DFT results

[r2SCAN+rVV10 with HSE06 band edges] film of Pt3Sn(111) on aluminum fluoride (01−12): n-type barrier height = 2.26 eV
[r2SCAN with HSE06 band edges] BaGe6 in contact with diamond(110) (remark: this method failed its lab check): n-type barrier height = 4.28 eV, p-type barrier height = 1.02 eV
[r2SCAN with HSE06 band edges] Mg2Au in contact with SiGe(110) (remark: this method failed its lab check): n-type barrier height = 0.79 eV, p-type barrier height = 0.25 eV
[r2SCAN+rVV10 with HSE06 band edges] Cu3Au(111)–1L gallium telluride interface (remark: this method failed a lab check: a barrier's change between two contacts, against spectra): n-type barrier height = 0.57 eV, p-type barrier height = 1.553 eV
[r2SCAN+rVV10 with HSE06 band edges] cubic yttrium phosphide (100) on a chalcopyrite copper indium telluride (001) substrate (remark: this method failed a lab check: a barrier's change between two metals on one substrate): n-type barrier height = 0.72 eV, p-type barrier height = 0.11 eV
[r2SCAN with HSE06 band edges] titanium monosilicide in contact with InAlP2(110) (remark: this method failed a lab check: a barrier's change between two contacts on one III–V crystal; this method failed a lab check: a barrier's change between two nitrides or other such compounds on Si or Ge): n-type barrier height = 1.16 eV, p-type barrier height = 1.07 eV
[r2SCAN+rVV10 with HSE06 band edges] cubic V3Sn(110) on a tetragonal InGaP2(100) [zincblende (110)] substrate (remark: this method failed a lab check: a barrier's change between two metals on one substrate): n-type barrier height = 0.70 eV, p-type barrier height = 1.08 eV
[r2SCAN+rVV10 with HSE06 band edges] film of CuAu(101) on hafnium silicate (101): n-type barrier height = 4.13 eV
[r2SCAN with HSE06 band edges] TaB on AlGaSb2(001) (remark: this method failed its lab check): n-type barrier height = 0.56 eV, p-type barrier height = 0.29 eV
[r2SCAN+rVV10 with HSE06 band edges] molybdenum disilicide (110)–1L platinum diselenide interface (remark: this method failed a lab check: a barrier's change between two contacts, against spectra): n-type barrier height = 0.834 eV, p-type barrier height = 0.908 eV
[r2SCAN+rVV10 with HSE06 band edges] fcc copper(100) on a tetragonal lead titanate (100) substrate (remark: this method failed a lab check: a barrier's change between two metals on one substrate): n-type barrier height = 0.42 eV, p-type barrier height = 2.44 eV
[r2SCAN+rVV10 with HSE06 band edges] P63/mmc Zr2InN(0001) on Aem2 Bi2TeO5(100) (remark: this method failed a lab check: a barrier's change between two metals on one substrate): n-type barrier height = 1.68 eV, p-type barrier height = 1.40 eV
[r2SCAN+rVV10 with HSE06 band edges] film of gold(001) on zirconium silicate (101): n-type barrier height = 3.77 eV
[r2SCAN with HSE06 band edges] YRh5 in contact with silicon(110) (remark: this method failed its lab check): n-type barrier height = 0.46 eV, p-type barrier height = 0.66 eV
[r2SCAN+rVV10 with HSE06 band edges] film of vanadium(110) on calcium oxide (110): n-type barrier height = 1.28 eV
[r2SCAN with HSE06 band edges] ZrAl3 on ZnSe(001) (remark: this method failed its lab check): n-type barrier height = 0.66 eV, p-type barrier height = 1.63 eV